First-principles data

Within r2SCAN, RaPH in R3m, rhombohedral is found to have a band gap E_g neglecting spin-orbit coupling (r2SCAN) of 1.28 eV. C₁₄H₁₄O₃ in P1̄, triclinic was studied in r2SCAN, where its band gap E_g neglecting spin-orbit coupling (r2SCAN) equals 2.22 eV.